DFT results

| compound | space group | case | theory | remark | result |
|---|---|---|---|---|---|
| aqueous complex formation ([Ni(H2O)6]^2+ + C4H2O4^2- = [Ni(C4H2O4)(H2O)5] + H2O) | - | ligand, in any protonation state: maleate | PBE0-D3(BJ)/SMD//B3LYP-D4 with 12 explicit outer waters | the same calculation in ωB97M-V/SMD missed its lab check; the method's mean absolute error on like measurements is 2.2 log units | common logarithm of the equilibrium binding constant at 25 °C 7.8 |
| non-crystalline In–Ga–Zn oxide with [In]:[Ga]:[Zn] = 2:1:2 | - | O atom (bonded to 1 In, 1 Ga and 1 Zn; 1.81 Å from the defect) at interstitial H (charge -1; as a hydroxyl; nearest metals Zn at 2.4 Å, Zn at 2.4 Å, Zn at 2.6 Å, In at 2.9 Å and In at 3.0 Å) | LAK on r2SCAN geometries | such values missed their lab check; a learned potential made the glass; it may ionize in a larger cell; metals trap two of the electrons, and in HSE06 such forms are almost never as stable as charge +1; includes a lasting rearrangement of the glass | NQCC C_Q for ¹⁷O 3.93 MHz |
| AlPt | P2_13, No. 198 | chlorine interstitial (Cl_i) | r2SCAN + defect scattering theory | not checked against measurements; only the initial slope, as a whole at.% may add far less; a host atom left its site as it relaxed | dilute-limit defect resistivity per at.% 157 μΩ cm per at.% |
| Al3Sc | Pm-3m | Ta on Sc's site | DFT (r2SCAN) | - | defect relaxation volume (216-site supercell) -7.6 Å3; minimum interatomic distance between the defect atom and Al 2.86 Å; Bader charge on the Ta point-defect atom -0.66 e |
| monolayer MoS2 | - | etch step ClF3(g) → ClF2 (near the surface, with no covalent bond to it) + F (on 1 S), where the ClF2 is held as an anion (ClF3 breaking its Cl-F bond), 1.40 nm² cell | r2SCAN+rVV10 | - | F-Cl separation at the saddle point (bond broken in the reaction) 2.02 Å; lower bound on the magnitude of the transition-state imaginary frequency 180 cm^-1 |
| bixbyite In2O3 | Ia-3 | Zn migration by the vacancy mechanism, path: the lowest for long-range travel, on In's site, paired with a vacancy of In, charge -4 | DFT-PBEsol | the pair may not be bound; a rival form or path lies close; not checked against measurements | lowest principal component of the activation elastic dipole tensor, transition state minus the orientation average of the ground state (positive if the crystal expands) -3.5 eV; middle eigenvalue of ΔP = P_saddle − ⟨P_ground state⟩, with ⟨ ⟩ the average over orientations (positive for lattice expansion) 1.7 eV; largest eigenvalue of ΔPij = Pij(saddle) − ⟨Pij(ground state)⟩ averaged over orientations (positive for lattice expansion) 10.6 eV |
| Co/Si-terminated CoSi2(110) with adsorbed CH3CNCH3 | - | - | optB88-vdW//rev-vdW-DF2 | the same calculation in rev-vdW-DF2 missed its lab check | formation energy relative to CH4(g), NH3(g) and H2(g) 1.81 eV |
| hydroxylated α-cristobalite SiO2(101) (4.9 OH/nm², single silanols) | - | etch step (*O)2(*S)SiF + HCl(g) → (*O)2SiClF + *SH (HCl breaking the Si-S back bond; S in place of one of the site's O neighbours), 1.63 nm² cell | r2SCAN+rVV10 | - | out-of-plane dipole change per cell with the reaction products still adsorbed (relative to the surface before reaction, positive outwards) 0.04 e Å |
| indium gallium zinc oxide | P2/m, No. 10 | gallium–oxygen defect pair (Ga_Zn–O_i), Ga and Zn ordered in rows, charge 0, spin 1/2, about C1 symmetry, nucleus: O with 2 Ga at 1.82 to 1.88 Å and 1 Zn at 2.05 Å, 2.42 Å from the atom with the most spin | hybrid DFT (HSE06) | this charge is never the stable one | isotropic hyperfine parameter a for ¹⁷O -23.4 MHz; ¹⁷O anisotropic HFCC A_aniso (A∥ = A_iso + 2A_aniso) -5.73 MHz; nuclear quadrupole coupling constant of ¹⁷O 4.14 MHz; asymmetry parameter η 0.11; ∫(ρ↑ − ρ↓) dV over the atom's Voronoi cell 0.032 electrons; s-orbital spin population in the atom's PAW sphere 0.003 electrons |
| first transition state in the aqueous cleavage of the Al-Sb bond of Al(OH)2(H2O)-SbH2 (a cluster model of AlSb) by acid hydrolysis with H3O⁺ | - | 3 further explicit waters, etchant at 1 mol/L, hydrolysis; at this point: Al-Sb breaks | B3LYP-D4/C-PCM | - | length of the Al–Sb bond to the leaving group 3.590 Å; magnitude of the imaginary vibrational frequency 109 cm^-1 |
| non-crystalline In–Ga–Zn oxide with [In]:[Ga]:[Zn] = 2:1:1 | - | O atom (of those within 4 Å) whose 1s level changes most at an O vacancy holding two H (charge 0) | r2SCAN ΔSCF | not checked against measurements; a learned potential made the glass; some sites include a lasting rearrangement of the glass | avg. ΔBE(O 1s) (6 sites, vs. mean O BE of the defect-free film) 0.09 eV; O 1s core-level binding energy shift relative to the O average in the defect-free film (minimum over 6 sites) -0.50 eV; ΔBE(O 1s) relative to the O mean in the defect-free film (max of 6 sites) 0.63 eV; 1σ of the O 1s CLS (N = 6 sites) 0.40 eV |
| SiHCl* dissociation to SiCl* + H* at the (0001) surface of ruthenium | - | - | harmonic transition-state theory on optB88-vdW//rev-vdW-DF2 | the same calculation in rev-vdW-DF2 missed its lab check on barriers | log10(k_rev/s⁻¹) at 300 °C, per site at unit coverages 10.2 |
| the reaction Mo((CH3)3CN)Cl* → Mo((CH3)3CN)* + Cl* on Mo(110) | - | - | RPBE//rev-vdW-DF2 | - | forward barrier Ea,fwd, referenced to the adsorbed reactant 0.41 eV |
| gas-phase reaction Si(nPr)Cl3 + NH3 → SiCl3(NH2) + C3H8 | - | - | r2SCAN-D4//PBE0-D3(BJ) | - | reaction enthalpy ΔHr at T = 298 K -53.0 kJ mol⁻¹ |
| loss of one H atom from adsorbed CHOH to the surface, forming HCO* and H*, on Al-terminated Al3Ta(110) | - | - | RPBE//rev-vdW-DF2 | - | forward barrier Ea,fwd, referenced to the adsorbed reactant 0.82 eV |
| La2O3(0001) (hexagonal, bare surface) | - | reaction La* + CH3OH(g) → La(OCH3)* + H* (on O) at a top La atom (originally bonded to 6 O), 1.20 nm² cell | rev-vdW-DF2//r2SCAN+rVV10 | not checked against measurements | reaction energy of ligand uptake -0.89 eV |
| monolayer WSe2 | - | recoil ejection of Se from the surface, kick 25° from the outward normal at a random open azimuth to the Se atom, which has 3 Se-W bonds to the surface and is outermost, 1.51 nm² cell at 0 K | PBEsol on r2SCAN geometries | not checked against measurements | rigid dissociation energy for loss of neutral Se (no atoms relaxed) 6.37 eV |
| β-trisilicon tetranitride | - | native silicon interstitial (Si_i), charge +3, spin 1/2, about Cs symmetry, nucleus: N with 4 Si at 1.77 to 1.93 Å, 1.93 Å from the atom with the most spin, mean of 2 alike | r2SCAN on HSE06 geometries | - | ¹⁴N quadrupole coupling constant e²qQ/h 0.73 MHz; ∫(ρ↑ − ρ↓) dV over the atom's Voronoi cell 0.022 electrons |
| Pd | Fm-3m | H trapped at a vacancy, vacancies in equilibrium, under 1 bar of H2, if no compound forms | RPBE on rescaled r2SCAN geometries | not checked against measurements; run without spin, though r2SCAN would give the crystal moments | common logarithm of the equilibrium H-to-host atom ratio in solid solution at 100 °C -14.4; common logarithm of the equilibrium H-to-host atom ratio in solid solution at 400 °C -9.1; common logarithm of the equilibrium H-to-host atom ratio in solid solution at 800 °C -6.6 |
| pair of neutral B and F atoms in vacuum | - | lowest electronic state found, spin-unrestricted | scalar-relativistic Hartree-Fock | unlike r2SCAN's | N↑ − N↓ at 0.2 Å separation 2; N↑ − N↓ at 0.4 Å separation 2 |
| clean (100) surface of CoO | - | ligand transfer O* + SF4 → O-SF3* + F*, which hands F to a top Co atom (originally bonded to 5 O), 1.42 nm² cell | transition-state theory on RPBE//r2SCAN+rVV10 | not checked against measurements; a higher saddle may lie on the way; a surface atom is also pulled from its site | log10 of the rate coefficient in s⁻¹ for crossing the activation barrier from the adsorbed state, 150 °C -0.3; log10 of the rate coefficient in s⁻¹ for crossing the activation barrier from the adsorbed state, 250 °C 2.3; log10 of the rate coefficient in s⁻¹ for crossing the activation barrier from the adsorbed state, 350 °C 4.0 |
| gas-phase dissociative ionization e⁻ + AlMe2Et → AlMeEt⁺ + CH3 + 2 e⁻ | - | - | B2GP-PLYP-D3(BJ)//ωB97X-D3(BJ) | not checked against measurements | thermochemical threshold Eth(0 K) 9.47 eV |
| monoclinic P21/c ZrO2 with 12.5% cation-site Tm doping and 3.12% of O sites vacant for charge compensation | - | stress-free, one quasi-random Zr28Tm4O62 cell | r2SCAN+rVV10 | not checked against measurements | bulk modulus (Voigt–Reuss–Hill average) 197 GPa; Hill shear modulus, GH 85 GPa |
| bare TiN(100) slab | - | reaction [CHO2]* + Ru(EtCp)2 → EtCp* + [CHO2]Ru(EtCp)* (Ru(EtCp)2 = bis(ethylcyclopentadienyl)ruthenium) at a full inhibitor layer of HCOOH (bound by HCOOH → CHO2* + ½ H2; 5.6 per nm²), 1.78 nm² cell | optB88-vdW//r2SCAN+rVV10 | not checked against measurements; from a constrained structure, not a true saddle | transition-state energy relative to the separated reactants 2.87 eV; surface reaction barrier starting from the adsorbed state 3.87 eV |
| gas-phase reaction As(NHtBu)3 → As(NH2)(NHtBu)2 + Me2C=CH2 | - | - | r2SCAN-D4//PBE0-D3(BJ) | not checked against measurements | enthalpy of activation, ΔH‡, at T = 298 K for one step 267.4 kJ mol⁻¹ |
| bare tungsten(110) | - | reaction SiH(NMe2)3 → SiH(NMe2)2* + NMe2* (SiH(NMe2)3 = tris(dimethylamino)silane) at a full inhibitor layer of (dimethylamino)trimethylsilane (bound by SiMe3(NMe2) → SiC5H14N* + ½ H2; 2.0 per nm²), 1.48 nm² cell | r2SCAN+rVV10 | not checked against measurements; an unconfirmed saddle; other bonds change too; the inhibitors move aside, over an unknown barrier | transition-state energy relative to the separated reactants 0.62 eV; surface reaction barrier starting from the adsorbed state 1.24 eV; inhibitor-induced shift in transition-state energy (inhibited minus uninhibited surface, each at its best site) 2.70 eV |
| non-crystalline In–Ga–Zn oxide with [In]:[Ga]:[Zn] = 3:1:1 | - | H atom (neighbours Ga at 1.67 Å (which has 4 O), In at 1.79 Å (5 O); nearest O at 2.35 and 2.44 Å) at interstitial H (charge -1; as H on metal; nearest metals Ga at 1.7 Å, In at 1.8 Å, Zn at 2.7 Å, In at 3.2 Å and In at 3.3 Å) | LAK on r2SCAN geometries | such values missed their lab check, which had only other elements; a learned potential made the glass; usually not the lowest form at this charge | C_Q (e²qQ/h) of ²H 0.107 MHz; electric field gradient asymmetry parameter 0.05 |
| dissociation step SiCl2SiCl3(a) → SiCl3(a) + SiCl2(a) on the Si-terminated (10-11) slab of hexagonal MoSi2 | - | - | harmonic transition-state theory on rev-vdW-DF2 | this method missed its lab check on barriers | log10 of the forward rate constant in s⁻¹ at 200 °C 8.9; log10 of the forward rate constant in s⁻¹ at 300 °C 9.6; log10 of the forward rate constant in s⁻¹ at 400 °C 10.0; log10(k_rev/s⁻¹) at 300 °C, per site at unit coverages 3.0 |
| pair of neutral Rh and I atoms in vacuum | - | lowest electronic state found, head-on collision, by centre-of-mass energy | scalar-relativistic LDA | not checked against measurements | internuclear separation at closest approach for E = 1 eV 1.855 Å; internuclear separation at closest approach for E = 3 eV 1.793 Å; internuclear separation at closest approach for E = 10 eV 1.655 Å; internuclear separation at closest approach for E = 30 eV 1.466 Å; internuclear separation at closest approach for E = 100 eV 1.216 Å; internuclear separation at closest approach for E = 300 eV 0.970 Å |
| non-crystalline In–Ga–Zn oxide with [In]:[Ga]:[Zn] = 5:1:6 | - | O atom (of a hydroxyl; neighbours Zn at 1.98 Å (which has 3 O), In at 2.21 Å (6 O), In at 2.23 Å (6 O); H at 1.015 Å; 1.01 Å from the defect) at an O vacancy holding two H (charge +2; as one H on metal and a hydroxyl; the missing O was bonded to 1 In, 1 Ga and 1 Zn; nearest metals Zn at 1.7 Å, Ga at 2.0 Å, In at 2.8 Å, Zn at 3.3 Å and Zn at 3.3 Å) | r2SCAN ΔSCF | a learned potential made the glass; without the cell's charged background, about 0.2 eV higher per unit of positive charge | O 1s core-level shift (CLS) from the mean O binding energy in the pristine film 1.44 eV |
| H-elimination step cyclo[CH2CH2CH2CH2CH]* → cyclo[CH2CH2CH2CHCH]* + H* on an Rh(111) slab | - | - | harmonic transition-state theory on RPBE//rev-vdW-DF2 | the saddle is mainly another motion than the bond's breaking | log10 of the forward rate constant in s⁻¹ at 200 °C 9.8; log10 of the forward rate constant in s⁻¹ at 300 °C 10.3; log10 of the forward rate constant in s⁻¹ at 400 °C 10.6; log10(k_rev/s⁻¹) at 300 °C, per site at unit coverages 6.9 |
| clean (0001) surface of cobalt | - | Cl atom (bonded to 3 Co of the surface) of reacted ClF3 (split into Cl (on Co) and 3 × F (on Co)), coverage 1.19 per nm² | r2SCAN+rVV10 | other products may be lower | minimum adsorbate–substrate bond length d(Cl–Co) 2.28 Å; longest Cl–Co bond length to the surface 2.41 Å; height along the surface normal, measured from the adsorbate-free slab's topmost heavy atom 1.9 Å |